{"formula": "bare amorphous HfO2", "case": "surface Hf atom (bonded to 6 O; 1.3 Å below the surface's top heavy atom; one of 2 alike)", "xc": "PBEsol ΔSCF on r2SCAN+rVV10 geometries", "remark": "its lab check passed, but had no case like this; one small patch, and a learned potential made the glass; its calibration, in a metal, may not carry over; less sure for a transition metal in a compound", "core-level Hf 4f7/2 binding energy (from the vacuum level, calibrated to one measured line) [eV]": 21.05}
{"formula": "α-cristobalite SiO2(101) with 4.9 single silanols per nm²", "case": "Hf atom (in a molecule with no bond to the surface; bonded to 4 N) of intact adsorbed Hf(NEtMe)4, coverage 0.61 per nm²", "xc": "HSE06 ΔSCF on r2SCAN+rVV10 geometries", "remark": "its lab check passed, but had no case like this; its calibration, in a metal, may not carry over; at best metastable, as a reacted form is lower; less sure for a transition metal in a compound", "core-level Hf 4f7/2 binding energy (from the vacuum level of the adsorbate-free surface, calibrated to one measured line) [eV]": 20.36}